Calculated properties

compound & symmetry & method & remark & result \\
\hline
PNO & P-4 & HSE06 & - & computed band gap 6.14 eV \\
In3NPSb & P3m1 & MS1 & - & volume 25.0 Å³ per atom \\
NiCs2F5 & P4/mmm & AM05+U & - & largest spin moment on one atom 2.295 μB \\
BaLaCu2Zn2 & P-3m1 & PET-OMAD-S (machine-learned potential) & doubtful: it relaxed to a cell whose proportions differ from the given one's by over 8% & lowest optical phonon at the zone centre (negative if imaginary) 48.86 cm⁻¹ \\